| compound | case | theory | remark | coating-induced spin moment change of the ferromagnetic slab [μB per molecule] |
|---|---|---|---|---|
| adsorbate-free Co(0001) surface | ordered monolayer of the thiol C8H18S (R-SH → RS* + ½ H2, R = octyl), molecular coverage 5.44 nm⁻², 2 per periodic cell | r2SCAN+rVV10 on rev-vdW-DF2 geometries | not checked against measurements; uncertain by about 0.2 μB | 0.0 |